First-principles data

the reaction CH3CCH* → CH3C* + CH* on Al-terminated Al3Ti(110) by rev-vdW-DF2 (remark: not checked against measurements) -> reaction energy with each species adsorbed separately 0.34 eV
a-InGaZnO₄ obtained at a quenching rate of 270 K ps⁻¹, O atom (bonded to 1 In and 2 Ga; to 2 In and 2 Ga without the defect; 2.60 Å from the defect) at interstitial H (charge +1; as a hydroxyl; nearest metals Zn at 2.4 Å, Zn at 2.5 Å, Zn at 2.6 Å, Ga at 2.6 Å and In at 2.6 Å) by LAK on r2SCAN geometries (remark: such values missed their lab check; a learned potential made the glass) -> ¹⁷O QCC (C_Q) 4.37 MHz
Br-covered Ir(111) at a coverage of 15.7 Br atoms/nm², starting from the clean surface, in-plane supercell area: 0.76 nm2 by r2SCAN+rVV10 (remark: a rebuilt layer, which a real surface needn't reach) -> mean Bader charge on the unmodified surface, lifted Ir bonded to 6 added Br -0.07 e, mean Bader charge after the modification, lifted surface Ir bonded to 6 Br of the added atoms 0.70 e
interstitial H in amorphous Ga-Zn oxide (Ga:Zn = 2:1), 168-atom sample no. 4 by r2SCAN (remark: a learned potential made the glass; the activation energy is too high, to judge by measurements) -> minimax barrier for long-range diffusion starting at the lowest-energy site, charge state +1 1.39 eV
pseudomorphic Mo/c-TaN(100) with a clean substrate surface by rev-vdW-DF2 (remark: the same calculation in r2SCAN+rVV10 missed its lab check on wetting; depends on the slab's thickness, as the crystal is unstable; a soft, vacancy-free slab, unlike the real crystal; the slab's layers can slide, which moves energies by 0.2 eV) -> energy per atom to add ML 1, referenced to strain-free bulk metal (negative if wetting) 1.20 eV, Δγ = (EML/sub − E_sub − N E_bulk)/A 1.99 J/m^2, Eb(1 ML) = (E_slab + N E_atom − EML/slab)/N 5.56 eV
Σ67 (337)[1-10] symmetric tilt grain boundary in rock-salt HfN by PBEsol (remark: not checked against measurements; may depend on the cell's size) -> grain boundary formation energy 2.478 J/m^2
clean Mo(110), reaction C2H3O* + H2O → C2H4O + OH* at a full inhibitor layer of acetic acid (bound by AcOH → C2H3O* + O* + ½ H2; 3.9 per nm²), in-plane cell area 1.54 nm², pressure of the gas 10 Pa by transition-state theory on rev-vdW-DF2//r2SCAN+rVV10 (remark: r2SCAN+rVV10 missed its lab check on layers' densities and losses) -> Arrhenius activation energy Ea with the adsorbed state as initial state, T = 250 °C 0.69 eV, log10(k/s⁻¹) from the adsorbed state at 250 °C 3.4, log10 kr (reverse reaction, kr in s⁻¹) at 250 °C 6.3, EA (Arrhenius) for volatile product desorption at 250 °C 1.01 eV, common logarithm of k_des in s⁻¹ for the volatile product at 250 °C 8.8, log10 γ (γ = reaction probability per collision) at 250 °C -8.4
isolated Ag⁰–Pt⁰ atom pair, lowest state found, impact parameter b = 0, vs. Ecm by scalar-relativistic PBE0 (remark: not checked against measurements) -> minimum internuclear distance at a collision energy of 300 eV 0.984 Å, minimum internuclear distance at a collision energy of 1000 eV 0.744 Å, minimum internuclear distance at a collision energy of 3000 eV 0.548 Å
oxygen vacancy (V_O) in the vicinity of the β-Ga₂O₃(2̄01)/amorphous Al₂O₃ interface, 0.7 Å into the amorphous Al2O3 from interface 2, total charge +1, reaction: H in the O vacancy → the vacancy + H on a nearby anion by HISS (remark: one path at one site in one model; not checked against measurements) -> ETS − EIS 2.49 eV
the reaction CH2CHC* + O* → CHCHC* + OH* on Rh(111) by harmonic transition-state theory on r2SCAN+rVV10//rev-vdW-DF2 (remark: the same calculation in rev-vdW-DF2 missed its lab check on barriers; the slab's lower magnetic state isn't used) -> log10(kf/s⁻¹) at 200 °C, per site at unit coverages -0.5, log10(kf/s⁻¹) at 300 °C, per site at unit coverages 1.9, log10(kf/s⁻¹) at 400 °C, per site at unit coverages 3.6, log10 kb (s⁻¹ per site, unit coverages) at 300 °C 3.0
dissociative electron capture by gaseous CO(OH)₂ to form atomic oxygen and C(OH)₂⁻ (a loose cluster of fragments), parent molecule: carbonic acid by B2GP-PLYP-D3(BJ)//ωB97X-D3(BJ) (remark: not checked against measurements) -> Eth (thermochemical, 0 K) 5.05 eV
O vacancy near the interface of orthorhombic Hf₀.₅Zr₀.₅O₂(100) on amorphous SiO₂, 1.8 Å into the orthorhombic Hf0.5Zr0.5O2 from interface 2, at a site bonded to 1 Hf + 2 Zr, Fermi level at the VBM of orthorhombic Hf0.5Zr0.5O2, against O2 molecules by r2SCAN (remark: one site in one model; not checked against measurements) -> formation energy of the +1 charge state 3.42 eV, formation energy of the 0 charge state 6.71 eV, formation energy of the -1 charge state 10.86 eV, formation energy of the -2 charge state 14.96 eV
coincidence interface of tetragonal WSi2(110) with Si-terminated 3C-SiC(111), periodic interface cell with 4:9 surface cells, 0.2° between the lattices, SiC strain -1.7% × -2.5% by RPBE (remark: not checked against measurements; an idealized interface) -> W_sep for cleavage within the WSi₂, interfacial WSi₂ layer left on the interface 3.49 J/m^2
amorphous InZnO_x (In/Zn = 1/2), Zn atom (neighbours O at 1.95, 1.97, 2.02 and 2.03 Å; H at 1.68 Å; nearest metal Zn at 2.84 Å; 1.68 Å from the defect) at interstitial H (charge 0; as H on metal; nearest metals Zn at 1.7 Å, In at 2.4 Å, Zn at 2.8 Å, In at 2.9 Å and Zn at 3.1 Å) by LAK on r2SCAN geometries (remark: a learned potential made the glass; the structure isn't a minimum in HSE06; this form is never the stable one in HSE06) -> atomic s spin population ρs in the PAW sphere -0.016 electrons, p-electron spin moment of the atom within its PAW sphere -0.009 electrons, nd↑ − nd↓ in the atom's PAW sphere 0.122 electrons
the reaction CH3OH* → CH3O* + H* on Al/Rh-terminated RhAl(110) by optB88-vdW//rev-vdW-DF2 (remark: the same calculation in rev-vdW-DF2 missed its lab check) -> activation energy from the adsorbed reactant 0.50 eV, apparent activation barrier, referenced to the gas-phase reactant -0.25 eV
dissociative ionization of gaseous RuF(OH) by electron impact to give RuF + OH⁺ + 2 e⁻ by PBE0-D3(BJ)//ωB97X-D3(BJ) (remark: not checked against measurements) -> Eth (thermochemical, 0 K) 17.03 eV
WZ GaN(0001) between (0001)-oriented cobalt plates with no voltage across them, 8 cation planes thick, hcp Co strained to fit the film, abrupt single-domain model by r2SCAN+rVV10 (remark: not checked against measurements; an electrode reconstructed) -> out-of-plane polarization Pz of the film's central structure, evaluated at zero field with the nonpolar layered hexagonal phase as the reference 135.2 μC/cm², electric displacement field at the center of the film 136.8 μC/cm², mid-film ε⊥ (vs. bulk clamped to the film's in-plane lattice) 0.0 %
transition state for gas-phase abstraction from SiH₂I₂ by atomic hydrogen to give SiHI₂ and H₂, doublet PES by ωB97X-D3(BJ) -> unsigned imaginary frequency νi 896 1/cm, sum of Hirshfeld atomic charges Σq over the fragment from reactant 1 0.00 e, sum of atomic spin populations over the first reactant 0.30
dissociative ionization of gaseous Ru(CO) to Ru + CO⁺ + 2 e⁻ by electron impact by r2SCAN-D4//ωB97X-D3(BJ) (remark: not checked against measurements; an atom's spin-orbit lowering may be too small) -> Eth (thermochemical, 0 K) 16.26 eV
4H-carborundum, Cᵢ–Hᵢ complex, 4H polytype, charge 0, Cs symmetry, local vibrational mode: the 3rd highest of 7, shared by the defect's C and H by r2SCAN -> proportion of the vibrational mode's kinetic energy localised on the carbon of the defect 0.42, proportion of the vibrational mode's kinetic energy localised on one carbon atom 1.40 Å from the defect's carbon 0.40, proportion of the vibrational mode's kinetic energy localised on the hydrogen of the defect 0.17, tilt of the defect C atom's oscillation direction away from the c-axis 64 °
gaseous acetic acid (AcOH), O atom (bonded to H and C), single molecule in vacuum by r2SCAN ΔSCF on r2SCAN+rVV10 geometries -> O 1s ionization potential (IP, relative to vacuum, aligned to one experimental line) 540.14 eV, EB(O 1s) − EB(O 1s of O bonded to 2 H in gas-phase H₂O) 0.24 eV, O 1s CLS in the initial-state approximation, relative to O bonded to 2 H in an isolated H₂O molecule 1.29 eV, screening contribution to the O 1s binding energy shift with respect to O bound to 2 H atoms in gaseous H₂O -1.05 eV
the transition state of the gas-phase protolysis SiHCl3 + (CH3)2NNH2 → SiCl3NHN(CH3)2 + H2, singlet path by ωB97X-D3(BJ) -> unsigned imaginary frequency νi 1515 1/cm, r(Si–H) for the extra bond linking the two reactants 1.83 Å, Si–H Mayer BO (additional inter-reactant bond) 0.20, sum of Hirshfeld atomic charges Σq over the fragment from reactant 1 -0.19 e
isolated slab with 8 metal-atom layers built from bulk P21/c HfO₂ in the (1̄01) orientation, clean film held at +3% biaxial lattice strain by one-shot HSE06 on r2SCAN+rVV10 orbitals and geometries (remark: not checked against measurements; the k-mesh can miss a band edge) -> electron affinity E_vac − EC (bulk EC, avg. of both faces) 1.49 eV
dimerized Si(100)-(2×1) with one terminal Si-H bond per dimer atom, etch step (*Si)2(*SiH)CH + F2(g) → (*Si)2CHF + *SiHF (F2 breaking the C-Si dimer bond; C in place of the reacting Si atom), lateral cell size: 1.18 nm² by RPBE//r2SCAN+rVV10 (remark: not checked against measurements; the product probably lies well above its usual form) -> reaction energy from separated reactants to product -5.45 eV